Mg₃Ir₂Al (No. 227) was studied in r2SCAN, where its ε_2^inter(0.5 eV) equals 49, its ε_2^inter(0.75 eV) equals 34, its ε_2^inter(1 eV) equals 29, its ε_2^inter(1.25 eV) equals 26, its ε_2^inter(1.5 eV) equals 28 and its ε_2^inter(2 eV) equals 20.